Simulation summary

According to a mean-field microkinetic model on RPBE//rev-vdW-DF2 (worse than guessing on published processes), thermal ALD of CuAl on Al/Cu-terminated η2-CuAl(001) (axes b < c < a) from Cu(P(CH3)3)Cp, then AlH(CH3)2 (doses: 10 Pa for 2 s then 100 Pa for 10 s, with 5 s purges) (remark: this model missed its lab check; the precursor already loosens a ligand as it lands; the model has no sink for the precursor's carbon, so any that stays limits growth; the cycles deposit an excess of the co-reactant's metal, off the film's composition, with solid C favoured; the amount may depend on the film's assumed reach; the co-reactant alone keeps depositing its own metal) has a net Al growth per cycle (200 °C) of 7200 atoms/nm², a net Cu growth per cycle (200 °C) of 19 atoms/nm², a net Al growth per cycle (400 °C) of 210000 atoms/nm² and a net Cu growth per cycle (400 °C) of 21 atoms/nm².